PBEsol on rescaled r²SCAN geometries predicts that cleavage on the (111) plane of BeSe [F-43m] (with a stepped cut in a cell of 7.31 × 7.31 Å at 60°) (remark: not checked against measurements; may depend on the slab's thickness) has a relaxed cleavage energy (sum over both faces, most stable structure found in r2SCAN) of 1.647 J/m². r²SCAN+rVV10 on r²SCAN geometries gives cleavage through a sheet of Li on Ir sites in the (111) plane of Ir [Fm-3m] (3.91 Li per nm² or 1 per 4 primitive cells of the plane, neutral cell, cut between atomic planes 2.22 Å apart) (remark: not checked against measurements) an ideal work of separation to form two relaxed surfaces of 5.82 J/m². r²SCAN+rVV10 on r²SCAN geometries gives cleavage on the (10-10) plane of Ni2Al3 [P-3m1] (D513 structure, cut between atomic planes 1.16 Å apart, with Al outermost on one side and Ni and Al on the other) (remark: not checked against measurements) a Griffith work of fracture after relaxation in a 1×1 in-plane cell (both fracture surfaces together) of 4.39 J/m², an unrelaxed cleavage energy (total for both faces) of 4.66 J/m² and a critical stress σc for rigid cleavage, estimated at the r²SCAN peak-stress opening of 27.0 GPa. DFT (r2SCAN) gives cleavage along the (001) plane of Ti2N (dititanium nitride) [P42/mnm] (anti-rutile-type structure, cut between atomic planes 1.51 Å apart, with Ti and N outermost on both sides) (remark: not checked against measurements; r2SCAN probably overstates the clean faces' magnetism) a Griffith work of fracture after relaxation in a 1×1 in-plane cell (both fracture surfaces together) of 5.76 J/m², an unrelaxed cleavage energy (total for both faces) of 6.28 J/m², an ideal cleavage strength (rigid separation) of 46.7 GPa, a separation δ at maximum traction of 0.6 Å and an unrelaxed cleavage energy per broken bond of 2.39 eV. r²SCAN+rVV10 gives cleavage along the (0001) plane of ZrS2 (zirconium disulfide) [P-3m1] (1T, interplanar spacing at the cut 2.97 Å, S outermost on both halves) (remark: not checked against measurements) a Griffith work of fracture after relaxation in a 1×1 in-plane cell (both fracture surfaces together) of 0.311 J/m², an unrelaxed cleavage energy (total for both faces) of 0.311 J/m², an ideal cleavage strength (rigid separation) of 1.53 GPa and a separation δ at maximum traction of 0.64 Å. RPBE on rescaled r²SCAN geometries predicts that cleavage along the (11-20) plane of Al1 C1 Ti2 [P63/mmc] (MAX-phase structure, cut between atomic planes 1.53 Å apart, with Ti, Al and C outermost on both sides) (remark: not checked against measurements; may depend on the slab's thickness) has a Griffith work of fracture after relaxation in a 1×1 in-plane cell (both fracture surfaces together) of 4.43 J/m². PBEsol on rescaled r²SCAN geometries predicts that cleavage along the (100) plane of ZrO2 (zirconia) [P42/nmc] (tetragonal structure, cut between atomic planes 1.80 Å apart, mixed Zr–O termination on both sides) (remark: not checked against measurements; may depend on the slab's thickness) has a Griffith work of fracture after relaxation in a 1×1 in-plane cell (both fracture surfaces together) of 2.65 J/m². PBEsol on rescaled r²SCAN geometries predicts that cleavage on the (101) plane of TiO2 [P42/mnm] (rutile-type structure, cut between atomic planes 0.97 Å apart, with O outermost on both sides, reconstructed in a cell of 5.46 × 9.19 Å) (remark: not checked against measurements; may depend on the slab's thickness) has a relaxed cleavage energy (sum over both faces, most stable structure found in r2SCAN) of 1.319 J/m². r²SCAN+rVV10 on r²SCAN geometries gives cleavage on the (111) plane of FeAl [Pm-3m] (with a stepped cut in a cell of 4.02 × 6.96 Å) (remark: not checked against measurements) a relaxed cleavage energy (sum over both faces, most stable structure found in r2SCAN) of 6.11 J/m². PBEsol on rescaled r²SCAN geometries gives cleavage along the (100) plane of CdTe (cadmium telluride) [F-43m] (stepped fracture surface, lateral cell size 6.55 Å by 6.55 Å) (remark: not checked against measurements; may be of another magnetic state; the clean faces are a reconstruction, which may need heat to form; may depend on the slab's thickness) a relaxed cleavage energy (sum over both faces, most stable structure found in r2SCAN) of 0.705 J/m². PBEsol on rescaled r²SCAN geometries gives cleavage along the (100) plane of CaF2 (calcium fluoride) [Fm-3m] (fluorite type, stepped separation surface, surface cell 3.84 × 7.69 Å) (remark: not checked against measurements; may depend on the slab's thickness) a relaxed cleavage energy (sum over both faces, most stable structure found in r2SCAN) of 1.645 J/m². PBEsol on rescaled r²SCAN geometries predicts that cleavage along the (11-20) plane of SiO2 (silica) [P3121] (α-quartz polymorph, O/O terminations, corrugated fracture surfaces overlapping by 1.41 Å along the plane normal) (remark: not checked against measurements; may be of another magnetic state; may depend on the slab's thickness; the slab may have begun to change phase, so it may depend on the thickness; the clean faces are a reconstruction, which may need heat to form) has a Griffith work of fracture after relaxation in a 1×1 in-plane cell (both fracture surfaces together) of 2.61 J/m². r²SCAN+rVV10 on r²SCAN geometries predicts that decohesion at a (111) layer of iridium atoms substituting for rhodium in Rh (rhodium) [Fm-3m] (Ir coverage 4.0 atoms nm⁻² or 1 per 4 primitive 1×1 cells, no net cell charge, cleavage through a 2.19 Å interlayer gap) (remark: not checked against measurements) has an ideal work of separation to form two relaxed surfaces of 5.40 J/m². DFT (r2SCAN) gives cleavage along the (0001) plane of ZnO (zinc oxide) [P63mc] (w-structure, fracture between planes separated by 1.98 Å, exposing Zn on one side and O on the opposite side) (remark: not checked against measurements; may depend on the slab's thickness) a Griffith work of fracture after relaxation in a 1×1 in-plane cell (both fracture surfaces together) of 3.96 J/m², an unrelaxed cleavage energy (total for both faces) of 4.47 J/m² and an unrelaxed cleavage energy per broken bond of 2.54 eV. r²SCAN+rVV10 on r²SCAN geometries gives cleavage along the (11-20) plane of SiC (silicon carbide) [P63mc] (4H phase, cut across a 1.54 Å interplanar gap, Si and C in the top layer of each surface) (remark: not checked against measurements) a Griffith work of fracture after relaxation in a 1×1 in-plane cell (both fracture surfaces together) of 6.56 J/m², an unrelaxed cleavage energy (total for both faces) of 8.10 J/m² and a critical stress σc for rigid cleavage, estimated at the r²SCAN peak-stress opening of 58.8 GPa. DFT (r2SCAN) predicts that cleavage on the (311) plane of Pt [Fm-3m] (cut between atomic planes 1.19 Å apart) (remark: not checked against measurements; a lower, probably false magnetic state was set aside) has a Griffith work of fracture after relaxation in a 1×1 in-plane cell (both fracture surfaces together) of 3.97 J/m², an unrelaxed cleavage energy (total for both faces) of 4.36 J/m², an ideal cleavage strength (rigid separation) of 27.3 GPa, a separation δ at maximum traction of 0.55 Å and an unrelaxed cleavage energy per broken bond of 0.50 eV.